Calculated properties

transition-state theory on ωB97M-V//r2SCAN+rVV10 run on a-Al2O3 slab with 7.2 surface OH per nm², reaction O-[C2H5]* + MoO2Cl2 → O-MoOCl2(O[C2H5])* at a full inhibitor layer of iodoethane (bound by EtI + H* → C2H5* + HI; 4.5 per nm²), less one molecule per cell,, cell footprint 1.11 nm², gas pressure set to 10 Pa (remark: not checked against measurements; one patch of a glass that a learned potential made; the slab has a lower form; with estimated vibrations) finished: log10[k(400 °C)/s⁻¹] for the adsorbed precursor state reacting = -8.4